Computed values

ordered Al2CSe0.5S0.5 [I-4], pair: S Se
functional: PET-MAD, in a cluster expansion on structures that the potential relaxed and DFT didn't
share of antisites at 1000 K by a learned potential's cluster expansion: 50 %
ordering energy by a learned potential's cluster expansion: -2 meV per atom